First-principles data

| Compound | Symmetry | System | Theory | Remark | Result |
|---|---|---|---|---|---|
| Mg3SeS2 | Cc | - | HSE06 | - | theoretical least direct gap 4.07 eV; theoretical band gap with spin-orbit coupling 4.01 eV; density 2.51 g/cm³; energy above competing phases 21 meV/atom |
| Zn4CsP3 | P4/mmm | - | r²SCAN | - | density 4.72 g/cm³; energy above competing phases -46 meV/atom; cohesive energy 2.51 eV/atom |
| dicalcium stannate | Pbam | - | G₀W₀@r²SCAN, before the exciton | - | theoretical band gap by G0W0, before the exciton 5.18 eV |
| rubidium gadolinium bis(molybdate) | Pbcn | (021) surface plane | r²SCAN | - | surface energy 0.43 J/m2 |
| CdC4N2H14Cl4 | P21/c | - | G₀W₀@r²SCAN | - | theoretical band gap by G0W0 6.12 eV |
| AlNi3La3 | Cmcm | - | r²SCAN+rVV10 | - | density 6.96 g/cm³; energy above competing phases 11 meV/atom; cohesive energy 4.81 eV/atom; states at Fermi level 0.80 per eV per atom |
| La5Sb3 | P63/mcm | (11-22) surface plane | r²SCAN | - | surface energy 0.78 J/m2 |
| gamma-tantalum oxide nitride | - | - | the study of doping limits (r²SCAN, against HSE06's band edges) | - | n-type doping limit below the conduction-band bottom 0.29 eV; p-type doping limit above the valence-band top 2.46 eV |
| cubic strontium titanium oxide | - | Ga at an interstitial site | a hydrogen-like model (on r²SCAN's band mass) | a hydrogen-like estimate | defect's donor level, below the conduction-band bottom 0.00 eV; defect's deepest level, from the nearer band edge 0.01 eV |
| Zn2CdO3 | Cmc21 | - | r²SCAN | - | electronic permittivity by r2SCAN 5.19 |
| FeBiSr2Se5 | Pnma | neutral missing Bi atom, at the Bi-rich extreme | r²SCAN+rVV10 | - | defect formation energy 2.15 eV |
| Al10Ge2O19 | Cmc21 | - | r²SCAN, averaged at 300 K, over all directions | - | mean hole mass 8.26 mₑ |
| USmN2 | P4/mmm | - | r²SCAN | - | share of the equilibrium shape on {001} 32.3 % |
| In3Rh4Sc | Im-3m | - | r²SCAN | - | energy of formation -0.72 eV/atom |
| NbTe3 | P21/m | (10-2) surface plane | r²SCAN+rVV10 | - | surface energy 0.21 J/m2 |
| SrFe2O9P2 | Pnma | neutral missing O atom, at the O-rich extreme | r²SCAN+U | - | defect formation energy 2.56 eV |